Q: What does r2SCAN with independent particles and HSE06's gap, where absorption reaches 1 per μm give for LuNbO<sub>3</sub> in No. 46 (remark: by direct transitions alone, 0.04 eV above the indirect gap)?
A: The photon energy at which the absorption coefficient reaches 1 μm⁻¹ is 2.25 eV.

Task: estimate the r2SCAN+U with independent particles and HSE06's gap, where absorption reaches 1 per μm result for Tl3MoF6 in P21/c (gap: HSE06, wavelength: 215, thickness: 500) (remark: by direct transitions alone, 0.27 eV above the indirect gap).
Answer: photon energy at which the absorption coefficient reaches 1 μm⁻¹ 3.03 eV

Q: What does r2SCAN with independent particles and G0W0's gap, where absorption reaches 1 per μm give for BaWS<sub>4</sub> in No. 88 (gap: G0W0, wavelength: 589, thickness: 500) (remark: by direct transitions alone, 0.09 eV above the indirect gap)?
A: The photon energy at which the absorption coefficient reaches 1 μm⁻¹ is 2.90 eV.

Task: estimate the r2SCAN+U with independent particles and r2SCAN+U's gap, where absorption reaches 1 per μm result for LiYVWO<sub>6</sub> in No. 4 (remark: by direct transitions alone, 0.10 eV above the indirect gap).
Answer: photon energy at which the absorption coefficient reaches 1 μm⁻¹ 1.21 eV

Task: estimate the r2SCAN with independent particles and G0W0's gap, where absorption reaches 1 per μm result for Ta2O3Br3 in Amm2 (gap: G0W0, wavelength: 421, thickness: 500) (remark: by direct transitions alone, 0.31 eV above the indirect gap).
Answer: photon energy at which the absorption coefficient reaches 1 μm⁻¹ 2.85 eV

Task: estimate the r2SCAN+rVV10 with independent particles and HSE06's gap, where absorption reaches 1 per μm result for MnAl<sub>2</sub>Sb<sub>2</sub>Te in No. 156 (gap: HSE06, wavelength: 248, thickness: 500) (remark: by direct transitions alone, 0.28 eV above the indirect gap).
Answer: photon energy at which the absorption coefficient reaches 1 μm⁻¹ 2.15 eV

Q: What does r2SCAN with independent particles and HSE06's gap, where absorption reaches 1 per μm give for molybdenum dioxydichloride in No. 155 (remark: by direct transitions alone, 0.12 eV above the indirect gap)?
A: The photon energy at which the absorption coefficient reaches 1 μm⁻¹ is 3.56 eV.

Q: What does r2SCAN with independent particles and HSE06's gap, where absorption reaches 1 per μm give for CuHgTeBr in Pmma?
A: The photon energy at which the absorption coefficient reaches 1 μm⁻¹ is 2.23 eV.